HfO₂ (space group Pca2₁), N_O–C_O, charge 0, spin 1/2, on the O site with 4 Hf at a mean 2.18 Å and the O site with 4 Hf at a mean 2.18 Å, about C1 symmetry, nucleus: O with 3 Hf at 2.01 to 2.26 Å, 2.59 Å from the atom with the most spin / PBEsol on HSE06 geometries (remark: the electron may be partly the host's own) / isotropic ¹⁷O hyperfine constant A_iso -7.86 MHz / A_dip(¹⁷O) (A∥ = A_iso + 2A_dip) -4.24 MHz / C_Q(¹⁷O) 1.57 MHz / Voronoi atomic spin population ρ 0.032 electrons
α-Al₂O₃ (space group R3̄c), N_O–Ge_Al, charge -1, spin 1/2, about C1 symmetry, nucleus: O with 3 Al at 1.81 to 1.94 Å and 1 Ge at 2.20 Å, 2.2 Å from the atom with the most spin / r2SCAN on HSE06 geometries (remark: this charge is never the stable one; in a test radical the isotropic part was over 25% off the all-electron value) / isotropic ¹⁷O hyperfine constant A_iso -49.5 MHz / A_dip(¹⁷O) (A∥ = A_iso + 2A_dip) -8.54 MHz